YAgOTe (#129) by r2SCAN → density 6.92 g/cm³, energy above competing phases 36 meV/atom, cohesive energy 5.06 eV/atom
ZrRh2SnSb2 (#111) by r²SCAN+rVV10 → density 8.99 g/cm³, energy above competing phases 126 meV/atom, cohesive energy 5.13 eV/atom, states at Fermi level 0.39 per eV per atom
LiDyO2 (#14) by r2SCAN → density 6.46 g/cm³, energy above competing phases 13 meV/atom
ZrNi6In2Ga4 (#191) by r²SCAN+rVV10 → density 8.76 g/cm³, energy above competing phases 50 meV/atom, cohesive energy 4.45 eV/atom, states at Fermi level 0.43 per eV per atom
Ca15BeZrO3(SeO3)15 (P1) by r²SCANh → density 3.97 g/cm³
BaThSiO5 (P21/c) by r2SCAN → density 6.38 g/cm³, energy above competing phases 111 meV/atom, cohesive energy 6.84 eV/atom
CaLaAlHfO6 (Pc) by r2SCAN → density 6.70 g/cm³, energy above competing phases 43 meV/atom, cohesive energy 6.89 eV/atom
BeThPO4N (P21/c) by r2SCAN → density 6.31 g/cm³, energy above competing phases 46 meV/atom, cohesive energy 6.49 eV/atom